pristine W(110), reaction AlCl3 → AlCl2* + Cl* at a full inhibitor layer of aniline (bound by aniline → C6H6N* + ½ H2; 2.7 per nm²), cell footprint 1.48 nm², gas pressure set to 10 Pa
functional: transition-state theory on rev-vdW-DF2//r²SCAN+rVV10
remark: not checked against measurements; the inhibitors move aside, over an unknown barrier; the product can fall back, so it assumes a further step that takes 1 s; with estimated vibrations
log10 of the site-normalised net rate (s⁻¹) at 150 °C, parallel reactions not considered: -7.0
log10 of the site-normalised net rate (s⁻¹) at 250 °C, parallel reactions not considered: -5.7
log10 of the site-normalised net rate (s⁻¹) at 350 °C, parallel reactions not considered: -5.3

amorphous HfO2 with 6.7 OH per nm², reaction HfCl4 → HfCl3* + Cl* at a full inhibitor layer of pinacolborane (bound by HBpin + H* → BC6H12O2* + H2; 3.3 per nm²), less one molecule per cell,, 1.19 nm² cell
functional: ωB97M-V//r²SCAN+rVV10
remark: not checked against measurements; one patch of a glass that a learned potential made; the top may be a constrained point on the way into the layer
transition-state energy referenced to the reactants at infinite separation: -0.79 eV
inhibitor-induced shift in transition-state energy (inhibited minus uninhibited surface, each at its best site): 1.76 eV

OH-terminated α-cristobalite SiO2(101) (single silanols, 4.9 OH/nm²), tetrakis(ethylmethylamido)hafnium adsorbed, cell footprint 1.63 nm²
functional: transition-state theory on ωB97M-V//r²SCAN+rVV10
remark: not checked against measurements
Arrhenius parameter Ea of molecular desorption at 250 °C: 1.02 eV
log10 of the molecular desorption rate constant in s⁻¹ at 150 °C: 7.9
log10 of the molecular desorption rate constant in s⁻¹ at 250 °C: 10.3
log10 of the molecular desorption rate constant in s⁻¹ at 350 °C: 11.8
log10 of the molecular desorption rate constant in s⁻¹ at 450 °C: 12.9

bare Cu(111), reaction Ru(EtCp)2 → C14H17Ru* + H* (by C-H scission; Ru(EtCp)2 = bis(ethylcyclopentadienyl)ruthenium) at a full inhibitor layer of 1,2,4-triazole (bound by triazole → C2H2N3* + ½ H2; 5.4 per nm²), less one molecule per cell,, 1.48 nm² cell
functional: r²SCAN+rVV10
remark: an unconfirmed saddle; the inhibitors move aside, over an unknown barrier
Bader partial charge on the reacting Cu atom in the transition-state structure: 0.23 e
Bader partial charge on the reacting C atom in the transition-state structure: -0.21 e
Bader partial charge on the reacting H atom in the transition-state structure: -0.15 e